Simulation summary

As measured, ZrAl3 (tetragonal, I4/mmm) has a band gap of 0 eV (a metal, no gap). At the hybrid DFT (HSE06) level, D022 zirconium trialuminide shows a computed band gap of 0.00 eV.